Computed values

Crystal  Method  Remark  Adsorption energy relative to the free atom (negative = bound) [eV]
titanium adatom on copper (100)  GGA-PBEsol  the same calculation in r2SCAN+rVV10 missed its lab check on metal adatoms  -4.133